Simulation summary

| Compound | Case | Theory | Remark | Shortest Ru-Ru distance within the cluster [Å] | Shortest distance to a surface H atom [Å] | Net Bader charge on the cluster [e] | Net Hirshfeld spin moment on the cluster [μB] | Adhesion energy against the free cluster frozen in this shape (positive if bound) [eV] |
|---|---|---|---|---|---|---|---|---|
| a 3-atom Ru cluster on α-cristobalite SiO2(101) with 2.4 OSiMe3 and 2.4 OH per nm² | lowest flat-lying form | r2SCAN+rVV10 | may include a change of the surface itself; an atom lies within the surface; the flat form isn't level | 2.22 | 1.97 | 0.20 | 5.7 | 1.89 |